Calculated properties

M06-2X gives AlBNP in No. 156 (under an applied pressure of 15 GPa) a calculated direct band gap of 4.875 eV.
HSE06+D3 gives 3R-WS2 in R3m (+2.25% shear strain between [11-20] and [0001]) a calculated direct band gap of 2.421 eV, an E(ε) − E(0) of -0.163 meV per atom and a shear stress τ of 0.237 GPa. When unstrained WS2 (3R, R3m) is measured, the smallest direct gap is 2.06 eV (77 K, A exciton transition energy, exciton binding not added).
MVS predicts that SnGeO4 in Cmmm (+3% biaxial strain in the (001) plane, other dimensions held) has a calculated direct band gap of 1.591 eV.
HSE06 predicts that MgCdTe2 in No. 115 has a calculated direct band gap of 2.273 eV.
PBE0 predicts that BeZnS2 in No. 115 ((001)-plane biaxial strain: +1.5%) has a calculated direct band gap of 4.894 eV.
PBEsol predicts that SrBi2HfO6 in R3 (at 4 GPa) has a calculated direct band gap of 3.071 eV.
HSE06 gives RaAlInTe4 in No. 23 a calculated direct band gap of 2.240 eV.
M06-SX gives AlB3P4 in No. 8 (+1.6% biaxial strain in (010), no Poisson relaxation) a calculated direct band gap of 1.526 eV.
HSE06 gives LiBaN in No. 131 (remark: doubtful) a calculated direct band gap of 0.549 eV.
mBJ predicts that silver aluminate in No. 194 has a calculated direct band gap of 3.666 eV.
r2SCAN predicts that GaAl5P5As in Cm (-1% biaxial strain in the (001) plane) has a calculated direct band gap of 2.049 eV.
r2SCAN gives Mg2SiS4 in No. 227 a calculated direct band gap of 1.727 eV.